DFT results

At the r²SCAN level, Au₂In in #36 shows a unit-cell edge length a of 4.418 Å, a lattice parameter b of 9.355 Å and a length of lattice vector c of 5.695 Å.

According to HSE, the (100) surface of sodium chromate(VI) in #121 (11.0 Å film) has a calculated smallest valence-to-conduction band gap at the same k-point of 4.371 eV.

At the GGA-PBEsol level, the (110) surface of AgAuSn in #216 (6.8 Å film) shows a WF of 4.52 eV.

According to r²SCAN, Pb substituting for In in ScZrIn in P63/mmc (1 in 12) has a unit-cell edge length a of 5.043 Å, a length of lattice vector c of 6.153 Å and a volumetric strain based on volume per atom of 0.144 %.

At the r2SCAN+D3(BJ)-ATM level, the (100) surface of Cu₂SiSe₃ in #44 (11.7 Å film) shows a surface energy per unit area of 0.34 J/m2.

According to GGA-PBEsol, a neutral vacancy on the vanadium sublattice (v_{V}) (site 2 of 3) in HfV₃O₈ in #8 (36-atom cell) has a N(E) within ~0.4 eV of EF of 0.256 states/eV per atom, a spin polarisation of the electronic states near the Fermi level of 69.42 %, a total spin magnetic moment of the cell of 4 Bohr magnetons and a maximum atom-resolved spin moment of 0.713 Bohr magnetons.

At the r2SCAN+D4 level, the (100) surface of InBi₃Te₄ in #139 (12.8 Å film) shows a WF of 4.12 eV.

At the r²SCAN level, the (11-20) surface of Cd2ZnSSe2 in P3m1 (10.3 Å film) shows an ionization potential of 6.05 eV.

At the RS-DDH level, Cd3Zn3S4Te2 in P3m1 shows a calculated largest energy gap near the Fermi level of 1.455 eV and a calculated highest occupied to lowest unoccupied eigenvalue gap of 1.455 eV.

According to HSE, the (010) surface of Ga₂AlPAs₂ in #44 (5.9 Å film) has a calculated smallest valence-to-conduction band gap at the same k-point of 1.319 eV.

According to HSE, a thin (110)-oriented layer of La₂AgCu (about 8 Å thick, with Li for the outermost Ag) has a calculated Eg of 0.00 eV.

At the HSEsol level, the (110) surface of VInF3 in C2/m (11.1 Å film) shows a net magnetization of 0.49 Bohr magnetons per atom.

At the GGA-PBEsol level, AgSi₂As₃ in #9 shows a Debye temperature from elastic constants of 301.8 K.

At the r²SCAN level, a neutral vacancy on the La sublattice (V_{La}) (11-fold site) in LiLa₃Ti₄O₁₂ in #8 (40-atom cell) shows an average nearest-neighbor outward relaxation at the defect site of 0.113 Å and a maximum change in position of a host atom of 0.184 Å.

At the r²SCAN level, TiNb₂Ge₆ in #21 shows a cell volume per atom of 16.0 Å³ per atom.

At the WC level, the (11-20) surface of MgCdHg₂Te₄ in #160 (11.5 Å film) shows an ionization potential of 5.09 eV.

According to rev-vdW-DF2, RuSn₃Pb₅ in #38 has an enthalpy of formation of 0.10 eV per atom.

According to CAM-B3LYP, CaInVF₆ in #149 (remark: doubtful) has a calculated largest energy gap near the Fermi level of 6.601 eV.

According to MS-PBEl, a neutral Cl-on-S antisite (Cl_{S}) in K₂SCl₆ in #225 (36-atom cell) has a calculated largest energy gap near the Fermi level of 0.588 eV and a calculated highest occupied to lowest unoccupied eigenvalue gap of 0.242 eV.

According to r2SCAN+SOC, the (100) surface of Ca2Pt2Ge in Fdd2 (9.7 Å film) (remark: doubtful: it includes the strain energy of another functional's geometry) has a surface energy per unit area of 1.24 J/m2.

According to HISS, the (100) surface of YNbSi in I4/mmm (5.9 Å film) has a WF of 3.68 eV.

According to SCAN, Li₂MnBr₂Cl₂ in #25 has a maximum atom-resolved spin moment of 4.525 Bohr magnetons.

At the MVS level, the (11-20) surface of CsInBiH in #156 (4.8 Å film) shows a calculated Eg of 1.77 eV.

At the GGA-PBEsol level, a P dopant on an O site (P_{O}) in SrZnC₂O₆ in #148 (1 in 24) shows a total spin magnetic moment of the cell of 1 Bohr magnetons and a maximum atom-resolved spin moment of 0.235 Bohr magnetons.

According to GGA-PBEsol, the (110) surface of Fe₅WSi₄ in #123 (3.8 Å film) (remark: doubtful) has a N(E) within ~0.2 eV of EF of 0.833 states/eV per atom and a spin polarisation of the electronic states near the Fermi level of -43.90 %.

At the r²SCAN level, a neutral vacancy on the Mn sublattice (V_{Mn}) in YMn₂Al₅ in #139 (32-atom cell) shows a N(E) within ~0.4 eV of EF of 0.422 states/eV per atom, a spin polarisation of the electronic states near the Fermi level of -27.57 %, a total spin magnetic moment of the cell of 21.93 Bohr magnetons and a maximum atom-resolved spin moment of 3.337 Bohr magnetons.

According to HSE, a neutral native N interstitial (Nᵢ) in B₃N₂As in #156 (48-atom cell, from the pure elements) (remark: doubtful: it includes the strain energy of another functional's geometry) has a defect formation enthalpy ΔHf of 2.05 eV.

According to SG4, Sr₂NiCuAs₂ in #187 (remark: doubtful) has a N(E) within ~0.4 eV of EF of 0.398 states/eV per atom.

At the optB88-vdW level, Rb4Mg4BiAs3 in I4mm (remark: doubtful: it includes the strain energy of another functional's geometry) shows an E_mix (ref. RbMgAs and RbMgBi, both P4/nmm) of 16.38 meV per atom.

According to HSE, MgWO4 in I41/a has a me* of 1.21 m0.

At the GGA-PBEsol level, a (100) film of YZrAs (about 8 Å thick (on the ordered crystal's own axes)) shows a unit-cell edge length a of 4.074 Å, a lattice parameter b of 7.820 Å, a mean nearest-neighbour distance of 2.842 Å and a thickness t measured between outermost atomic centres of 6.304 Å.

At the AM05 level, Pt5In in P-62m shows a N(E) within ~0.4 eV of EF of 0.998 states/eV per atom.